Calculated properties

According to LDA, trigonal ordered Cd0.5Zn2.5SO2 (P3m1) has a formation energy of -1.2 eV/atom.
At the PBE+D3 level, Al2PAs (R3m) (remark: doubtful: it includes the strain energy of another functional's geometry) shows a formation energy of -0.6 eV/atom.
According to r²SCAN, orthorhombic Ag5PS4 (Cmc2_1) has a formation energy of -0.2 eV/atom.
According to PET-OMat-S (machine-learned potential), hexagonal HfZr2W3N6 (P-6) has a formation energy of -1.1 eV/atom.
At the GGA-PBE level, rhombohedral ordered Zn0.5Hg0.5Te (R3m) shows a formation energy of -0.3 eV/atom.
According to GGA-PBEsol, TiSi3O8 (Immm) has a formation energy of -2.8 eV/atom.
At the rev-vdW-DF2 level, orthorhombic W2TiMoSe8 (Pmm2) shows a formation energy of -0.7 eV/atom.
At the PET-OMAD-S (machine-learned potential) level, monoclinic ordered Ga0.5Al0.5As0.25Sb0.75 (Pm) shows a formation energy of -0.2 eV/atom.